Simulation summary

When tetragonal cesium copper bromide Cs3Cu2Br6 (space group I4/mmm) is calculated with r2SCAN, the shear modulus is 8 GPa and the Young's modulus is 22 GPa.
We ran r²SCAN+rVV10, averaged at 300 K on orthorhombic barium cadmium sulfide Ba2CdS3 (space group Pnma) and found that its mean hole mass is 1.43 mₑ.